Computed values

According to r2SCAN with HSE06 band edges, ScAg on GaAs(110) (remark: this method failed its lab check) has a ΦBn of 0.25 eV and a ΦBp of 0.97 eV.
According to r2SCAN with HSE06 band edges, GaN(000-1) covered by MgAg (remark: this method failed its lab check) has a ΦBn of 0.06 eV and a ΦBp of 3.09 eV.
At the r2SCAN+rVV10 with HSE06 band edges level, the Mo(110)/LaPO4(010) interface shows a ΦBn of 2.78 eV.
At the r2SCAN+rVV10 with HSE06 band edges level, the NiTe2–α-In2Se3 monolayer (octahedral In down) interface (remark: this method failed a lab check: a barrier's change between two contacts, against spectra) shows a ΦBn of -0.295 eV and a ΦBp of 1.832 eV.
According to r2SCAN with HSE06 band edges, InGaAs2(001) covered by La4Rh3 (remark: this method failed its lab check) has a ΦBn of -0.48 eV and a ΦBp of 1.00 eV.
According to r2SCAN+rVV10 with HSE06 band edges, a MoO2(100) (P42/mnm)/ZnIn2Se4(100) (I-4) stack (remark: this method failed a lab check: a barrier's change between two metals on one substrate) has a ΦBn of 0.85 eV and a ΦBp of 0.96 eV.
At the r2SCAN+rVV10 with HSE06 band edges level, a CoGe(001) (C2/m)/Sr3Ti2O7(001) (I4/mmm) stack (remark: this method failed a lab check: a barrier's change between two metals on one substrate) shows a ΦBn of 0.47 eV and a ΦBp of 2.98 eV.
According to r2SCAN with hybrid band edges, the amorphous Sc0.9Si0.1O1.55/4H-SiC insulator-semiconductor interface (remark: a learned potential made the glass; this method failed a lab check: barrier for electrons) has a band offset CBM(insulator) − CBM(semiconductor) of 0.969 eV.
According to r2SCAN+rVV10 with HSE06 band edges, I4/m Nb5Te4(110) on R-3c LaAlO3(10-14) (remark: this method failed a lab check: a barrier's change between two metals on one substrate) has a ΦBn of 1.24 eV and a ΦBp of 4.00 eV.
At the r2SCAN with HSE06 band edges level, c-BN(110) covered by ScNi (remark: this method failed its lab check) shows a ΦBn of 3.04 eV and a ΦBp of 2.75 eV.
According to r2SCAN+rVV10 with HSE06 band edges, a V2AlC(0001) (P63/mmc)/BaSe(100) (Fm-3m) stack (remark: this method failed a lab check: a barrier's change between two metals on one substrate) has a ΦBn of 0.02 eV and a ΦBp of 2.65 eV.
At the r2SCAN+rVV10 with HSE06 band edges level, P4/nmm ZrS(001) on F-43m InSb(110) (remark: this method failed a lab check: a barrier's change between two metals on one substrate) shows a ΦBn of 0.08 eV and a ΦBp of 0.01 eV.